At the PBE0-D3(BJ)//ωB97X-D3(BJ) level, the gas-phase dissociative ionization e⁻ + MgBr(NH2) → Mg(NH2)⁺ + Br + 2 e⁻ (remark: not checked against measurements) shows a thermodynamic energy threshold E_thr at 0 K of 11.34 eV.
According to r²SCAN-D4//ωB97X-D3(BJ), the gas-phase dissociative ionization e⁻ + SnH3(OSiMe3) → SnH2(OSiMe3) + H⁺ + 2 e⁻ (remark: not checked against measurements) has a thermodynamic energy threshold E_thr at 0 K of 16.62 eV.
According to ωB97M-V//ωB97X-D3(BJ), FeI(g) + e⁻ → Fe⁻(g) + I(g) (remark: not checked against measurements; includes a large, rough spin-orbit shift; a ground state's spin is unsure) has a thermodynamic energy threshold E_thr at 0 K of 1.83 eV.
According to B2GP-PLYP-D3(BJ)//ωB97X-D3(BJ), the gas-phase dissociative ionization e⁻ + Ru(dmpd)2 → Ru(dmpd)⁺ + dmpd + 2 e⁻ (dmpd: 2,4-dimethylpentadienyl) (remark: not checked against measurements; spin-contaminated) has a thermodynamic energy threshold E_thr at 0 K of 10.75 eV.
At the ωB97M-V//ωB97X-D3(BJ) level, the gas-phase dissociative electron attachment e⁻ + SiH3(CH2tBu) → SiH3⁻ + CH2tBu (remark: not checked against measurements) shows a thermodynamic energy threshold E_thr at 0 K of 2.23 eV.
At the CCSD(T)//ωB97X-D3(BJ) level, the gas-phase dissociative ionization e⁻ + CuClBr → CuBr⁺ + Cl + 2 e⁻ (remark: not checked against measurements) shows a thermodynamic energy threshold E_thr at 0 K of 12.03 eV.
At the ωB97M-V//ωB97X-D3(BJ) level, the gas-phase ion-pair formation e⁻ + ZnCl(dmae) → ZnCl⁻ + dmae⁺ (rearranged) + e⁻ (dmae: 2-dimethylaminoethoxo) (remark: not checked against measurements) shows a thermodynamic energy threshold E_thr at 0 K of 6.92 eV.
According to ωB97M-V//ωB97X-D3(BJ), the gas-phase dissociative electron attachment e⁻ + SiMe3(SH) → SiMe2(SH) + CH3⁻ (remark: not checked against measurements) has a thermodynamic energy threshold E_thr at 0 K of 3.90 eV.
At the CCSD(T)//ωB97X-D3(BJ) level, the gas-phase dissociative ionization e⁻ + RuMeCl2 → RuCl2 + CH3⁺ + 2 e⁻ (remark: not checked against measurements) shows a thermodynamic energy threshold E_thr at 0 K of 11.72 eV.
According to B2GP-PLYP-D3(BJ)//ωB97X-D3(BJ), the gas-phase dissociative ionization e⁻ + Zr(NMe2)2(OH)2 → Zr(NMe2)(OH)2⁺ + NMe2 + 2 e⁻ (remark: not checked against measurements) has a thermodynamic energy threshold E_thr at 0 K of 9.58 eV.
According to r²SCAN-D4//ωB97X-D3(BJ), the gas-phase dissociative electron attachment e⁻ + SnCl3(OAc) → SnCl2(OAc)⁻ (rearranged) + Cl (remark: not checked against measurements) has a thermodynamic energy threshold E_thr at 0 K of -0.21 eV.
According to B2GP-PLYP-D3(BJ)//ωB97X-D3(BJ), the gas-phase dissociative electron attachment e⁻ + Mo(NtBu)H → MoH + NtBu⁻ (remark: not checked against measurements) has a thermodynamic energy threshold E_thr at 0 K of 4.08 eV.
According to PBE0-D3(BJ)//ωB97X-D3(BJ), the gas-phase dissociative ionization e⁻ + SiEtF3 → SiF3⁺ + C2H5 + 2 e⁻ (remark: not checked against measurements) has a thermodynamic energy threshold E_thr at 0 K of 13.24 eV.
At the r²SCAN-D4//ωB97X-D3(BJ) level, gas-phase negative ion formation via e⁻ + Mo(O)HCl → MoOCl + H⁻ (remark: not checked against measurements) shows a thermodynamic energy threshold E_thr at 0 K of 2.20 eV.
At the r²SCAN-D4//ωB97X-D3(BJ) level, the gas-phase reaction e + MoBr → Mo⁺ + Br + 2e (remark: not checked against measurements; includes a large, rough spin-orbit shift) shows a thermodynamic energy threshold E_thr at 0 K of 10.69 eV.
According to PBE0-D3(BJ)//ωB97X-D3(BJ), the gas-phase dissociative electron attachment e⁻ + AlMe(hfac) → AlMe + hfac⁻ (hfac: hexafluoroacetylacetonato) (remark: not checked against measurements) has a thermodynamic energy threshold E_thr at 0 K of 1.32 eV.
At the B2GP-PLYP-D3(BJ)//ωB97X-D3(BJ) level, the reaction AgCl(NH3)(g) + e⁻ → Ag(NH3)⁺(g) + Cl⁻(g) + e⁻ (remark: not checked against measurements) shows a thermodynamic energy threshold E_thr at 0 K of 6.50 eV.
At the r²SCAN-D4//ωB97X-D3(BJ) level, the gas-phase dissociative ionization e⁻ + GeHMeCl2 → GeHCl2 + CH3⁺ + 2 e⁻ (remark: not checked against measurements) shows a thermodynamic energy threshold E_thr at 0 K of 13.24 eV.
According to r²SCAN-D4//ωB97X-D3(BJ), the gas-phase ion-pair formation e⁻ + BMe3(PH3) → BMe2(PH3)⁺ + CH3⁻ + e⁻ (remark: not checked against measurements) has a thermodynamic energy threshold E_thr at 0 K of 8.99 eV.
At the r²SCAN-D4//ωB97X-D3(BJ) level, the gas-phase dissociative ionization e⁻ + In(CH2tBu)Cl2 → InCl2 + CH2tBu⁺ (rearranged) + 2 e⁻ (remark: not checked against measurements) shows a thermodynamic energy threshold E_thr at 0 K of 8.85 eV.
At the B2GP-PLYP-D3(BJ)//ωB97X-D3(BJ) level, the gas-phase ion-pair formation e⁻ + SiH3CH2SiH2Me → SiH3CH2SiH2⁺ (rearranged) + CH3⁻ + e⁻ (parent molecule: 1,3-disilabutane) (remark: not checked against measurements) shows a thermodynamic energy threshold E_thr at 0 K of 10.36 eV.
According to ωB97M-V//ωB97X-D3(BJ), the reaction BCl3(NH3)(g) + e⁻ → BCl2(NH3)⁺(g) + Cl⁻(g) + e⁻ (remark: not checked against measurements) has a thermodynamic energy threshold E_thr at 0 K of 6.94 eV.
At the r²SCAN-D4//ωB97X-D3(BJ) level, the gas-phase ion-pair formation e⁻ + NiCpF → NiF⁻ + Cp⁺ + e⁻ (remark: not checked against measurements; a ground state's spin is unsure) shows a thermodynamic energy threshold E_thr at 0 K of 10.46 eV.
At the PBE0-D3(BJ)//ωB97X-D3(BJ) level, gas-phase negative ion formation via e⁻ + SOCl → SO + Cl⁻ (remark: not checked against measurements) shows a thermodynamic energy threshold E_thr at 0 K of -1.09 eV.
According to r²SCAN-D4//ωB97X-D3(BJ), H atom elimination from IrH(CO)2 upon gas-phase electron capture to leave the Ir(CO)2⁻ anion (remark: not checked against measurements) has a thermodynamic energy threshold E_thr at 0 K of 0.65 eV.
According to PBE0-D3(BJ)//ωB97X-D3(BJ), H atom elimination from AcOH upon gas-phase electron capture to leave the CH2C(O)OH⁻ anion (parent molecule: acetic acid) (remark: not checked against measurements) has a thermodynamic energy threshold E_thr at 0 K of 2.40 eV.
According to r²SCAN-D4//ωB97X-D3(BJ), the gas-phase dissociative ionization e⁻ + RhCl4 → RhCl3⁺ + Cl + 2 e⁻ (remark: not checked against measurements; a ground state's spin is unsure) has a thermodynamic energy threshold E_thr at 0 K of 11.81 eV.
According to ωB97M-V//ωB97X-D3(BJ), the gas-phase ion-pair formation e⁻ + Hf(OEt) → Hf⁺ + OEt⁻ + e⁻ (remark: not checked against measurements; spin-contaminated; an atom's spin-orbit lowering may be too small) has a thermodynamic energy threshold E_thr at 0 K of 10.04 eV.
According to r²SCAN-D4//ωB97X-D3(BJ), the gas-phase dissociative electron attachment e⁻ + TeCl(NH2) → Te(NH2)⁻ + Cl (remark: not checked against measurements) has a thermodynamic energy threshold E_thr at 0 K of 1.28 eV.
According to PBE0-D3(BJ)//ωB97X-D3(BJ), O atom elimination from VOF upon gas-phase electron capture to leave the VF⁻ anion (remark: not checked against measurements) has a thermodynamic energy threshold E_thr at 0 K of 5.39 eV.
At the B2GP-PLYP-D3(BJ)//ωB97X-D3(BJ) level, the gas-phase dissociative ionization e⁻ + AlCl2(OtBu) → AlCl(OtBu)⁺ (rearranged) + Cl + 2 e⁻ (remark: not checked against measurements) shows a thermodynamic energy threshold E_thr at 0 K of 11.97 eV.
According to PBE0-D3(BJ)//ωB97X-D3(BJ), the gas-phase ion-pair formation e⁻ + AlMe2(CF3) → AlMe2⁺ + CF3⁻ + e⁻ (remark: not checked against measurements) has a thermodynamic energy threshold E_thr at 0 K of 8.01 eV.